{"formula": "GaIn2ScO6", "sg": "R3, rhombohedral", "xc": "DFT-LDA", "remark": "doubtful: it includes the strain energy of another functional's geometry", "mixing enthalpy with respect to R3 ScIn3O6 and R3 ScGa3O6 [meV per atom]": 16.27}